Computed values

| Crystal | Functional | Remark | Adatom energy at the step bottom relative to the terrace [eV] |
|---|---|---|---|
| isolated Sn adatom at the B-type step (triangular microfacet) on Ag(111) | PBEsol | the adatom is metastable, as it's lower once it enters or rearranges the surface | -0.729 |
| isolated Ag adatom at the B-type step (triangular microfacet) on Au(111) | PBEsol | - | -0.572 |